DFT results

formula & case & theory & remark & energy change per molecule added on taking the packing density from 2.38 to 2.86 per nm² (negative if energy is released) [eV] & energy change per molecule added on taking the packing density from 2.86 to 3.58 per nm² (negative if energy is released) [eV] \\
\hline
clean Mo(110) single-crystal surface & ordered monolayer of the amine C10H6F17N (R-NH2 → RNH2*, R = 1H,1H,2H,2H-perfluorodecyl) & optB88-vdW on rev-vdW-DF2 geometries & not checked against measurements; a small difference, which magnifies errors & -2.4 & -1.7 \\